Calculated properties

At the PET-OMAD-S (machine-learned potential) level, LaAl₂B (P6₂22, hexagonal) (uniaxial strain ε = -1% along [112̄0]) shows an elastic strain energy of 0.683 meV/atom and an axial stress under uniaxial loading (tensile positive) of -1.254 GPa.